orthorhombic Cu6CsO8 in Immm, #71
functional: r²SCAN
bulk elastic modulus: 27 GPa

hexagonal NiPaAs in P-6m2, #187
functional: r²SCAN
bulk elastic modulus: 153 GPa

Ca7CuZn8O16 in P21
functional: r2SCANh
remark: the magnetic order is undecided
net magnetization: 0.03 Bohr magnetons per atom

orthorhombic PdSeS in P2_12_12_1, #19
functional: the study of doping limits (r2SCAN+rVV10, against HSE06's band edges)
Fermi-level limit for hole doping, measured upward from the top of the valence band: -1.34 eV
n-type pinning energy below the CBM: -0.10 eV